Computed values

Task: estimate the DFT-r2SCAN result for the (1 0 0) facet of orthorhombic Zr2TiGeO8 [Imm2, no. 44] (film thickness 9.9 Å).
Answer: ionization energy 7.11 eV

Q: What does rVV10 give for a sheet of Ca2HgBr6 [C2/m] (2 layers)?
A: The ionization energy is 7.22 eV.

Q: What does rVV10 give for an ultrathin sheet of rhombohedral SrS2O6 [R3, no. 146] (3-layer stack) (remark: doubtful)?
A: The ionization energy is 8.04 eV.

Q: What does DFT-PBEsol give for the (1 1 0) facet of tetragonal BeH2 [I-42d, no. 122] (film thickness 5.6 Å)?
A: The ionization energy is 7.24 eV.

Task: estimate the DFT-HSE06 result for the (11-20) facet of trigonal ordered Mg0.25Zn0.75Se0.75Te0.25 [P3m1, no. 156] (film thickness 6.2 Å).
Answer: ionization energy 6.18 eV

Q: What does DFT-r2SCAN give for the (11-20) facet of trigonal Rb2NaIrCl6 [P-3m1, no. 164] (film thickness 14.0 Å)?
A: The ionization energy is 5.65 eV.

Task: estimate the DFT-HSE06 result for the (10-10) facet of trigonal Sr3P2 [P-3m1, no. 164] (film thickness 17.6 Å).
Answer: ionization energy 3.72 eV

Task: estimate the r²SCAN+D3(BJ) result for an ultrathin sheet of rhombohedral ordered Hf0.75Ti0.25S2 [R-3m, no. 166] (2-layer stack).
Answer: ionization energy 6.55 eV

Q: What does HISS give for As substituting for P in a sheet of NaAlP2Se6 (12.5% As)?
A: The ionization energy is 7.15 eV.

Task: estimate the DFT (LDA) result for As substituting for P in a sheet of GeP (1 in 18).
Answer: ionization energy 5.88 eV

Task: estimate the rev-vdW-DF2 result for an ultrathin sheet of orthorhombic AgPbI3 [Cmc2_1, no. 36] (1 layer thick).
Answer: ionization energy 6.30 eV

Task: estimate the DFT-r2SCAN result for the (1 0 0) facet of perovskite CdSnO3 (film thickness 5.6 Å).
Answer: ionization energy 6.43 eV

Task: estimate the TM result for the (1 0 0) facet of tetragonal GaAl2N3 [I-4m2, no. 119] (film thickness 6.3 Å).
Answer: ionization energy 5.73 eV

Q: What does HISS+SOC give for the (100) surface of BaMgBi2 [P4/nmm] (4.7 Å film)?
A: The ionization energy is 3.18 eV.

Task: estimate the DFT-r2SCAN result for the H_F defect in a sheet of UO2F2 (on 1 of 14 sublattice sites).
Answer: ionization energy 9.24 eV

Task: estimate the vdW-DF3-opt2 result for the (10-10) facet of trigonal PbAl2ZrO6 [P-3m1, no. 164] (film thickness 9.0 Å).
Answer: ionization energy 5.30 eV

Q: What does DFT-r2SCAN give for the (1 0 0) facet of tetragonal ThCuAsO [P4/nmm, no. 129] (film thickness 3.9 Å)?
A: The ionization energy is 3.73 eV.

Q: What does DFT-r2SCAN give for the (10-10) facet of rhombohedral NiPbF6 [R-3, no. 148] (film thickness 6.0 Å)?
A: The ionization energy is 8.25 eV.

Task: estimate the DFT-r2SCAN result for the (1 1 0) facet of tetragonal CaSn2S3 [I4/mmm, no. 139] (film thickness 11.4 Å).
Answer: ionization energy 4.49 eV

Q: What does HSE03 give for the (010) surface of Fr2Na3I5 [C2/m] (7.4 Å film)?
A: The ionization energy is 5.45 eV.

Task: estimate the v2-sregTM result for the (11-20) surface of Rb2MgFeH6 [P-3m1] (11.9 Å film).
Answer: ionization energy 2.58 eV

Task: estimate the DFT-PBEsol result for the (11-20) facet of trigonal ordered Hg0.5Zn0.5Se0.25Te0.75 [P3m1, no. 156] (film thickness 10.9 Å).
Answer: ionization energy 5.14 eV

Q: What does HISS give for the Cr_Pt defect in a sheet of MnPt3O8 (on 1 of 9 sublattice sites)?
A: The ionization energy is 9.02 eV.

Task: estimate the HLE17 result for the (1 0 0) facet of orthorhombic SrO2 [Immm, no. 71] (film thickness 10.5 Å).
Answer: ionization energy 4.60 eV

Task: estimate the DFT-PBEsol result for the (1 0 0) facet of orthorhombic GaAl2PSb2 [Imm2, no. 44] (film thickness 10.5 Å).
Answer: ionization energy 5.04 eV

Task: estimate the DFT-HSE06 result for the (0 1 0) facet of orthorhombic SnZrS3 [Pnma, no. 62] (film thickness 5.5 Å).
Answer: ionization energy 6.29 eV

Q: What does DFT-HSE06 give for the (11-20) facet of hexagonal NaBeP [P-6m2, no. 187] (film thickness 3.7 Å)?
A: The ionization energy is 3.61 eV.

Q: What does rVV10 give for an ultrathin sheet of monoclinic ordered Hf0.6Zr0.2Ti0.2Se2 [Cm, no. 8] (2-layer stack)?
A: The ionization energy is 5.57 eV.

Task: estimate the PBEsol+D3(BJ) result for the (1 0 0) facet of tetragonal AuAsO4 [I-4, no. 82] (film thickness 15.1 Å).
Answer: ionization energy 7.73 eV

Task: estimate the rSCAN result for the (1 1 0) facet of cubic Mg2Ge (film thickness 9.0 Å).
Answer: ionization energy 4.01 eV

Task: estimate the HISS result for the Sn_S⁰ defect (next to 3 Sn) in a sheet of HfSn2S3Se3 (supercell of 27 atoms) (remark: doubtful).
Answer: ionization energy 6.05 eV

Q: What does SG4 give for the (1 0 0) facet of orthorhombic ordered AgTe0.5S0.5 [Cmc2_1, no. 36] (film thickness 11.1 Å)?
A: The ionization energy is 4.69 eV.